Calculated properties

| formula | symmetry | method | mean atomic volume [Å³/atom] |
|---|---|---|---|
| monoclinic Ag2 Mn1 P2 S6 | C2/c | r2SCAN+rVV10 | 20.6 |
| monoclinic Ca1 Li2 O6 Os1 | P21/c | DFT-r2SCAN | 11.0 |
| Cs2TlYCl6 | P21/c | r2SCAN+rVV10 | 34.5 |
| rhombohedral Ag1 Fr5 Sb2 | R-3m | r2SCAN+rVV10 | 47.0 |
| monoclinic Ba1 Mg2 Zn2 | C2/m | DFT-r2SCAN | 27.3 |
| monoclinic Cl6 Ra1 Sn2 | C2/m | r2SCAN+rVV10 | 30.2 |
| monoclinic C3 Ti2 W1 | C2/m | DFT-r2SCAN | 10.1 |
| K8OI3Cl3 | R-3m | r2SCAN+rVV10 | 37.2 |